{"formula": "SrLaGa2", "sg": "P-1", "case": "In substituting for Ga (8-fold site), 1 in 16", "xc": "r2SCAN meta-GGA", "ΔE_sub [eV]": 0.1}